* CsCl-type MgLu (310): r2SCAN surface energy 1.2 J/m2